HSE06 run on monoclinic TaLaO4 [P21/c], sulfur-for-oxygen substitution (SO) (site 4 of 4), 1/16 substitution finished: unit-cell edge length a = 7.912 Å, cell parameter along the b axis = 5.693 Å, c lattice constant = 7.786 Å, avg. dopant–NN distance (2 neighbors) = 2.419 Å, change in cell volume per atom = 4.883 %
r2SCAN run on ZrInSn2 [P4/mmm] finished: unit-cell edge length a = 3.917 Å, c lattice constant = 6.197 Å, density ρ = 7.743 g cm⁻³, nearest-neighbor distance averaged over all atoms = 3.032 Å, closest atom–atom distance = 2.965 Å